DFT results

formula, case, theory, remark, log10 of the desorption rate constant in s⁻¹ at 200 °C, log10 of the desorption rate constant in s⁻¹ at 300 °C, log10 of the desorption rate constant in s⁻¹ at 400 °C
Al(N(CH3)2)F2 adsorbed on Al-terminated Ni2Al3(10-11), -, detailed balance with unit sticking on optB88-vdW//rev-vdW-DF2, the same calculation in rev-vdW-DF2 missed its lab check on binding energies, -12.9, -7.5, -3.7
CH₃F/D0_23-ZrAl₃(110) (Al-terminated), -, detailed balance with unit sticking on r²SCAN+rVV10//rev-vdW-DF2, the same calculation in rev-vdW-DF2 missed its lab check on binding energies, 11.5, 11.9, 12.2
Cu(iPr-amd) adsorbed on Al/Cu-terminated η2-CuAl(001) (axes b < c < a), "iPr-amd: N,N'-diisopropylacetamidinate", detailed balance with unit sticking on r²SCAN+rVV10//rev-vdW-DF2, the same calculation in rev-vdW-DF2 missed its lab check on binding energies, -29.7, -21.1, -15.1
adsorbed RhCl(CO)₂ on Rh(100), -, detailed balance with unit sticking on RPBE//rev-vdW-DF2, "the same calculation in rev-vdW-DF2 missed its lab check on binding energies; some starts fell apart, so it may be short-lived", -7.8, -3.4, -0.3
CH2CCHNCH2 adsorbed on Al/Cu-terminated θ-CuAl2(101), -, detailed balance with unit sticking on optB88-vdW//rev-vdW-DF2, the same calculation in rev-vdW-DF2 missed its lab check on binding energies, -9.1, -4.1, -0.6
cyclic CH₂CH₂CH₂CH₂CH₂ adsorbed on the Pt(111) surface, -, detailed balance with unit sticking on optB88-vdW//rev-vdW-DF2, the same calculation in rev-vdW-DF2 missed its lab check on binding energies, 8.4, 9.7, 10.6
Al(N(CH₃)₂)Cl₂ adsorbed on Al/Ru-terminated RuAl(110), -, detailed balance with unit sticking on RPBE//rev-vdW-DF2, the same calculation in rev-vdW-DF2 missed its lab check on binding energies, 6.6, 8.6, 10.0
adsorbed CHCCCH on Ir(100), -, detailed balance with unit sticking on RPBE//rev-vdW-DF2, the same calculation in rev-vdW-DF2 missed its lab check on binding energies, -22.9, -15.7, -10.6
SiCl3CH3 adsorbed on Si/Ti-terminated C54-TiSi2(131) (axes a < b < c), -, detailed balance with unit sticking on rev-vdW-DF2, this method missed its lab check on binding energies, 6.7, 8.3, 9.4
Hdmap adsorbed on Al-terminated NiAl(100), Hdmap: 1-dimethylamino-2-propanol, detailed balance with unit sticking on rev-vdW-DF2, this method missed its lab check on binding energies, 2.2, 5.0, 7.0
"CH₃NCH₂ adsorbate on Mo₅Si₃(110), Si-terminated", -, detailed balance with unit sticking on rev-vdW-DF2, this method missed its lab check on binding energies, -5.1, -1.0, 1.9
SiH3N(C(CH3)(NCH(CH3)2))(CH(CH3)2) adsorbed on Ni/Si-terminated NiSi(010) (axes b < a < c), -, detailed balance with unit sticking on optB88-vdW//rev-vdW-DF2, "the same calculation in rev-vdW-DF2 missed its lab check on binding energies; a lower, chelated state may have been missed", -2.6, 1.5, 4.4